DFT results

formula & space group & system & method & remark & isotropic ³¹P hyperfine coupling constant [MHz] & ³¹P anisotropic hyperfine coupling constant b (A∥ = a + 2b) [MHz] \\
\hline
zinc-blende GaP & - & Mg_Ga–Mg_Ga complex, charge -1, spin 1/2, about C2v symmetry, nucleus: P with 2 Ga at 2.30 to 2.31 Å and 2 Mg at 2.49 to 2.50 Å, with the most spin & DD-PBE0 on HSE06 geometries & probably depends on the cell's size; the isotropic part lacks core polarization & 33.3 & 98.2 \\
zinc-blende InP & F-43m, No. 216 & Fe_In center, charge -1, spin 2, about D2d symmetry, nucleus: P with 4 In at 2.56 to 2.57 Å, 6.42 Å from the atom with the most spin, mean of 4 alike & DD-PBE0 on HSE06 geometries & the isotropic part lacks core polarization & 5.51 & 0.89 \\